First-principles data

crystal, symmetry, system, functional, result
tetragonal Nb4N3, -, -, PET-OMat-S (machine-learned potential), volume 12.2 Å³ per atom
Ti5PbBa4O15, "P4/mmm, no. 123", -1.5% [110] uniaxial strain, MACE-MPA-0 (machine-learned potential), "energy relative to the unstrained cell 2.463 meV/atom; uniaxial stress, positive in tension -4.082 GPa"